First-principles data

- Ti at the Σ5 symmetric tilt grain boundary with [001] tilt axis and (210) GB plane in bcc W, 1 solute atom per 0.90 nm²: r2SCAN (remark: not checked against measurements) energy change on moving the solute from a substitutional site in bulk W to its most stable site on either fracture surface -0.78 eV